Simulation summary

a vacancy on the Ga site near the interface of SiO2 on both polar surfaces of GaN (3.3 Å from interface 1 on the GaN side, GaN (0001) (Ga face) meets SiO2, 4 N bonded site, E_F − E_VBM(GaN) = 0, elemental reference α-Ga) was studied in HSE06 (remark: one site in one model; the defect moves or rebonds away from this site; a hybrid's energy for a metal is a doubtful reference; not checked against measurements), where its defect formation energy in charge state +3 equals 4.99 eV and its defect formation energy in charge state +2 equals 5.78 eV.

the splitting of surface-bound Si3H8 into surface-bound SiH3SiH2SiH2 and H on the Co/Si-terminated (100) face of CoSi already carrying 8.5 adsorbed chlorine atoms per square nanometer (A = 1.17 nm²) was studied in optB88-vdW//rev-vdW-DF2 (remark: the same calculation in rev-vdW-DF2 missed its lab check on clean surfaces' barriers; the surface itself rearranges; it may split as it lands; the layer rearranges into a higher form than its reference, and a lower one may exist), where its activation energy from the adsorbed reactant equals 1.23 eV.

Within PW6B95-D3(BJ)//ωB97X-D3(BJ), the reaction of SiCl3CH3 with HCl to form SiCl4 and CH4 in the gas phase is found to have a ΔH of reaction at 298 K of -73.8 kJ mol⁻¹.

Within LAK on r²SCAN geometries, an O atom (bonded to 2 In and 1 Ga; 2.93 Å from the defect) at an O vacancy holding one H (charge +1; as H on metal; the missing O was bonded to 2 In and 1 Ga; nearest metals Ga at 1.8 Å, In at 2.1 Å, In at 2.6 Å, In at 3.2 Å and In at 3.7 Å) in amorphous In-Ga-Zn-O (In:Ga:Zn = 3:1:1) (remark: such values missed their lab check; a learned potential made the glass) is found to have a ¹⁷O C_Q of 5.63 MHz.

Within collision-limit rate theory on ωB97M-V//ωB97X-D3(BJ), TiCl4 + GeH3 → TiCl3 + GeH3Cl (abstraction, gas phase) (remark: not checked against measurements; no saddle was found, and the real rate may be far lower) is found to have an upper bound on log10(k_∞/cm³ molecule⁻¹ s⁻¹) at 100 °C of -9.5, an upper bound on log10(k_∞/cm³ molecule⁻¹ s⁻¹) at 200 °C of -9.5, an upper bound on log10(k_∞/cm³ molecule⁻¹ s⁻¹) at 300 °C of -9.4 and an upper bound on log10(k_∞/cm³ molecule⁻¹ s⁻¹) at 400 °C of -9.4.

Within HSE06-D3//r²SCAN+rVV10, CoCp2 adsorbed on Si(100)-(2×1), with one F on each dimer atom (molecularly adsorbed at 0.85 per nm²) (remark: not checked against measurements; the program warned about an electronic state; the gap nearly closes, so it's sensitive to the cell and method) is found to have an E_ad (negative values indicate attraction to the surface) of -0.75 eV.

the Cl-loss channel forming HfCl3(AsH3)⁻ in DEA to gaseous HfCl4(AsH3) was studied in CCSD(T)//ωB97X-D3(BJ) (remark: not checked against measurements; a ground state's spin is unsure), where its thermodynamic threshold energy at 0 K equals 3.96 eV.

Within CCSD(T)//ωB97X-D3(BJ), the gas-phase oxidative addition RhCp(CO) + HBr → RhHCpBr(CO) (remark: the same calculation in ωB97M-V missed its lab check on transition metals' reaction enthalpies) is found to have a ΔH of reaction at 298 K of -191.3 kJ mol⁻¹.

Within HSE06, Tc on Ge's site in rutile GeO2 (P42/mnm) (net spin 3 μB at charge 0 and 2 μB at charge -1) is found to have a mass-weighted structural difference ΔQ = (Σ m_i ΔR_i²)^½ between charge states 0 and -1 of 0.81 amu^½ Å and a largest shift in atomic position between the relaxed 0 and -1 charge states of 0.04 angstrom.

one tungsten adatom on a 1×1 commensurate molybdenum overlayer two atomic layers thick on Ta(110) was studied in transition-state theory on r²SCAN+rVV10 (remark: not checked against measurements; the added element's arrangement is assumed), where its hopping rate per path in the easiest direction at 25 °C equals 0.037 s⁻¹, its hopping rate per path in the easiest direction at 100 °C equals 22 s⁻¹, its hopping rate per path in the easiest direction at 250 °C equals 32000 s⁻¹ and its hopping rate per path in the easiest direction at 400 °C equals 1.8e+06 s⁻¹.

Within ωB97X-D3(BJ), the gas-phase protolysis Ta(CH3)3Cl2 + N2H4 → Ta(NH2NH)(CH3)2Cl2 + CH4 is found to have a ΔS‡ (298 K, 1 bar, singlet path, vs. separated reactants) of -206.6 J/(mol K) and a zero-point energy correction to the activation enthalpy from separated reactants (singlet pathway) of 5.5 kJ mol⁻¹.

an O vacancy with added N near the interface of monoclinic HfO2(001) on amorphous SiO2 (1.5 Å into the monoclinic HfO2 from interface 1) was studied in HSE06 (remark: one site in one model), where its total spin moment in charge state +4 equals 1 Bohr magnetons, its d_min of the N atom (bond to O, q = +4) equals 1.295 angstrom, its IAO partial charge on N (charge state +4) equals 0.06 e and its largest local magnetic moment by Hirshfeld analysis, on N, charge state +4 equals 0.48 Bohr magnetons.